Task: estimate the GGA-PBE result for ordered Sc0.6Ga0.4N (I4/mmm) ((001)-plane biaxial strain: -1.2%).
Answer: out-of-plane strain ε_⊥ for the (001) orientation 0.986 %

Task: estimate the GGA-PBEsol result for Ba2TiSnO6 (P4/mmm) ((001)-plane biaxial strain: -1.5%).
Answer: out-of-plane strain ε_⊥ for the (001) orientation 1.050 %

Q: What does rev-vdW-DF2 give for Sn2MgO3 (P4/nmm) ((001)-plane biaxial strain: -2.25%)?
A: The out-of-plane strain ε_⊥ for the (001) orientation is 2.158 %.

Q: What does r²SCAN give for BaCaF4 (P4/mmm) (+1% biaxial strain in the (001) plane)?
A: The out-of-plane strain ε_⊥ for the (001) orientation is -0.706 %.

Task: estimate the r²SCAN result for SrZn2Ge2 (I4/mmm) ((001)-plane biaxial strain: +2%).
Answer: out-of-plane strain ε_⊥ for the (001) orientation -1.587 %

Task: estimate the GGA-PBE result for Fe7Co3Pd3Ni (P4mm) ((001)-plane biaxial strain: +1.2%).
Answer: out-of-plane strain ε_⊥ for the (001) orientation -1.671 %

Q: What does GGA-PBE give for KNbO2S (P4mm) (+4.5% biaxial strain in the (001) plane)?
A: The out-of-plane strain ε_⊥ for the (001) orientation is -6.513 %.

Task: estimate the r²SCAN result for AlPO4 (I-4) ((001)-plane biaxial strain: -1.5%).
Answer: out-of-plane strain ε_⊥ for the (001) orientation 0.687 %

Task: estimate the GGA-PBEsol result for ordered Ge2.5Si0.5N4 (I-4) ((001)-plane biaxial strain: +1%).
Answer: out-of-plane strain ε_⊥ for the (001) orientation -1.164 %

Q: What does GGA-PBEsol give for In2GaPAs2 (P-4m2) ((001)-plane biaxial strain: +1%)?
A: The out-of-plane strain ε_⊥ for the (001) orientation is -1.039 %.

Q: What does r²SCAN give for ordered Hf0.8Zr0.2N (I4/mmm) ((001)-plane biaxial strain: +2%)?
A: The out-of-plane strain ε_⊥ for the (001) orientation is -0.914 %.

Task: estimate the GGA-PBEsol result for Cd3SeTe2 (I-4m2) ((001)-plane biaxial strain: -1.6%).
Answer: out-of-plane strain ε_⊥ for the (001) orientation 2.237 %